{"compound": "AgSe3", "space_group": "I4/mmm", "method": "r2SCAN", "wavelength of the reflectance dip [nm]": 490, "reflectance R(λ_dip) [%]": 72}
{"compound": "Sc3NiAl3Sn2", "space_group": "P-62m", "method": "r2SCAN", "wavelength of the reflectance dip [nm]": 560, "reflectance R(λ_dip) [%]": 46}
{"compound": "CaMgAg2Ga2", "space_group": "P-3m1", "method": "r2SCAN", "wavelength of the reflectance dip [nm]": 520, "reflectance R(λ_dip) [%]": 48}
{"compound": "Sc4Fe7Ge6", "space_group": "Im-3m", "method": "r2SCAN", "wavelength of the reflectance dip [nm]": 420, "reflectance R(λ_dip) [%]": 42}
{"compound": "Mg2Ni3Si5", "space_group": "Cmc2_1", "method": "r2SCAN", "wavelength of the reflectance dip [nm]": 560, "reflectance R(λ_dip) [%]": 51}
{"compound": "Sr4LaY3Te8", "space_group": "R-3m", "method": "r²SCAN+rVV10", "wavelength of the reflectance dip [nm]": 650, "reflectance R(λ_dip) [%]": 10}
{"compound": "Sc3Zr4Al", "space_group": "Immm", "method": "r2SCAN", "wavelength of the reflectance dip [nm]": 690, "reflectance R(λ_dip) [%]": 55}
{"compound": "AgV4S8", "space_group": "F-43m", "method": "r2SCAN", "wavelength of the reflectance dip [nm]": 560, "reflectance R(λ_dip) [%]": 24}
{"compound": "SrNi6Sn6", "space_group": "Immm", "method": "r2SCAN", "wavelength of the reflectance dip [nm]": 530, "reflectance R(λ_dip) [%]": 47}
{"compound": "V3Cr8Al", "space_group": "P3m1", "method": "r2SCAN", "wavelength of the reflectance dip [nm]": 630, "reflectance R(λ_dip) [%]": 61}
{"compound": "W-phase YMgZn2", "method": "r2SCAN", "wavelength of the reflectance dip [nm]": 580, "reflectance R(λ_dip) [%]": 38}
{"compound": "Ti2Se2S", "space_group": "R-3m", "method": "r²SCAN+rVV10", "wavelength of the reflectance dip [nm]": 480, "reflectance R(λ_dip) [%]": 35}
{"compound": "Ba3La3ScTe8", "space_group": "R-3m", "method": "r²SCAN+rVV10", "wavelength of the reflectance dip [nm]": 410, "reflectance R(λ_dip) [%]": 24}
{"compound": "Ru2InP", "space_group": "Pmmn", "method": "r2SCAN", "wavelength of the reflectance dip [nm]": 600, "reflectance R(λ_dip) [%]": 41}
{"compound": "ThSiS", "space_group": "I4/mmm", "method": "r2SCAN", "wavelength of the reflectance dip [nm]": 670, "reflectance R(λ_dip) [%]": 36}
{"compound": "LaPdAg4", "space_group": "F-43m", "method": "r2SCAN", "wavelength of the reflectance dip [nm]": 510, "reflectance R(λ_dip) [%]": 47}
{"compound": "Pt2ZnGa4", "space_group": "R-3m", "method": "r2SCAN", "wavelength of the reflectance dip [nm]": 430, "reflectance R(λ_dip) [%]": 47}
{"compound": "Ni2CuAuZn4", "space_group": "R-3m", "method": "r2SCAN", "wavelength of the reflectance dip [nm]": 550, "reflectance R(λ_dip) [%]": 43}
{"compound": "Sc3Mg2Pd4", "space_group": "P-3m1", "method": "r2SCAN", "wavelength of the reflectance dip [nm]": 410, "reflectance R(λ_dip) [%]": 39}
{"compound": "CaNiAl3", "space_group": "Pnma", "method": "r2SCAN", "wavelength of the reflectance dip [nm]": 530, "reflectance R(λ_dip) [%]": 51}
{"compound": "Ba3RhCu", "space_group": "P2_1/m", "method": "r2SCAN", "wavelength of the reflectance dip [nm]": 720, "reflectance R(λ_dip) [%]": 46}
{"compound": "Na5CeO4", "space_group": "C2/m", "method": "r²SCAN+U", "wavelength of the reflectance dip [nm]": 470, "reflectance R(λ_dip) [%]": 6}
{"compound": "LaZrCu2", "space_group": "P4/mmm", "method": "r2SCAN", "wavelength of the reflectance dip [nm]": 440, "reflectance R(λ_dip) [%]": 42}
{"compound": "Hf3SnC", "space_group": "Cmcm", "method": "r2SCAN", "wavelength of the reflectance dip [nm]": 470, "reflectance R(λ_dip) [%]": 40}
{"compound": "V4RuIr5", "space_group": "P4/mmm", "method": "r2SCAN", "wavelength of the reflectance dip [nm]": 550, "reflectance R(λ_dip) [%]": 61}
{"compound": "Y4IrSeS2", "space_group": "P2/m", "method": "r2SCAN", "wavelength of the reflectance dip [nm]": 650, "reflectance R(λ_dip) [%]": 19}
{"compound": "Y4Pd12Si", "space_group": "Im-3m", "method": "r2SCAN", "wavelength of the reflectance dip [nm]": 690, "reflectance R(λ_dip) [%]": 50}
{"compound": "Li2Sc2PdPtAl2", "space_group": "P-4m2", "method": "r2SCAN", "wavelength of the reflectance dip [nm]": 390, "reflectance R(λ_dip) [%]": 38}
{"compound": "Y2In", "space_group": "P63/mmc", "method": "r2SCAN", "wavelength of the reflectance dip [nm]": 420, "reflectance R(λ_dip) [%]": 39}
{"compound": "CaAg2TeS4", "space_group": "Imma", "method": "r2SCAN", "wavelength of the reflectance dip [nm]": 630, "reflectance R(λ_dip) [%]": 42}
{"compound": "In15Bi4Sb", "space_group": "P4/mmm", "method": "r²SCAN+rVV10", "wavelength of the reflectance dip [nm]": 480, "reflectance R(λ_dip) [%]": 78}
{"compound": "Sc2Ni4GaSi3", "space_group": "P-4m2", "method": "r2SCAN", "wavelength of the reflectance dip [nm]": 440, "reflectance R(λ_dip) [%]": 41}